Calculated properties

[a collision-limit estimate on PBE0-D3(BJ)] the gas-phase reaction IrF4 → IrF3 + F (remark: not checked against measurements): upper bound on log10(k∞/s⁻¹) at 200 °C = -24.4, upper bound on log10(k∞/s⁻¹) at 300 °C = -17.0, upper bound on log10(k∞/s⁻¹) at 400 °C = -11.9
[optB88-vdW//rev-vdW-DF2] the reaction SiF* → F* + Si* on Ir(111) (remark: the same calculation in rev-vdW-DF2 missed its lab check): Ea from the adsorbed reactant = 2.01 eV
[r2SCAN ΔSCF on r2SCAN+rVV10 geometries] clean p(2×2)-reconstructed Si0.5Ge0.5(100) surface with asymmetric dimers, C atom (bonded to O and 2 C, and to Ge of the surface) of intact adsorbed hexafluoroacetylacetone (enol), 0.82 nm⁻² coverage (remark: not checked against measurements; one random arrangement of the alloy): C 1s binding energy shift relative to C bonded to O and 2 C in gas-phase Hhfac (heavy-atom neighbors at 1.31, 1.36 and 1.52 Å) = -3.08 eV, initial-state part of the C 1s shift (relative to C bonded to O and 2 C in gaseous Hhfac, 1.31, 1.36 and 1.52 Å from its heavy neighbours) = -0.92 eV, final-state (screening) part of the C 1s shift (relative to C bonded to O and 2 C in gaseous Hhfac, 1.31, 1.36 and 1.52 Å from its heavy neighbours) = -2.16 eV
[HSE06 on r2SCAN+rVV10 geometries] Pca2_1 Hf0.5Zr0.5O2:(Y,Gd) with 3.12% Y and 3.12% Gd on the cation sublattice and 1.56% charge-compensating V_O on the O sublattice, stress-free, one Hf15Zr15YGdO63 SQS, homogeneous ferroelectric reversal, oxygen shifting across the cation planes via the Pbcm phase (remark: not checked against measurements): polarization switching barrier = 173.7 meV per formula unit